First-principles data

| crystal | symmetry | system | method | remark | result |
|---|---|---|---|---|---|
| SnMoO4 | I4_1md, #109 | T/K = 300 | r²SCAN | - | lattice thermal conductivity along the a axis 25 W m⁻¹ K⁻¹; b-axis lattice thermal conductivity 25 W m⁻¹ K⁻¹; c-axis phonon thermal conductivity kph 31 W m⁻¹ K⁻¹ |
| GeIrTe | P2_1/c, #14 | hole-type charge carriers | r2SCAN + spin-orbit coupling | The undoped crystal's own electrons and holes change the coefficient by 10 μV/K or more up to 10¹⁸ per cm³ at 900 K, and the second set's often at heavier doping and lower temperature too. Those values hang on the gap, and on giving electrons and holes the same relaxation time. r2SCAN usually makes a gap too narrow. HSE06 gives these bands a gap of 1.32 eV | S (900 K, doping 1e+18 cm⁻³) 505 μV/K; S (900 K, doping 1e+19 cm⁻³) 510 μV/K; S (900 K, doping 1e+20 cm⁻³) 319 μV/K; S (900 K, doping 1e+21 cm⁻³) 149 μV/K |